First-principles data

compound & space group & functional & frequency of the lowest Γ-point optical mode (negative values denote imaginary frequencies) [1/cm] \\
\hline
W2TaVC2 & Cm, #8 & PET-OMat-S (machine-learned potential) & 121.5 \\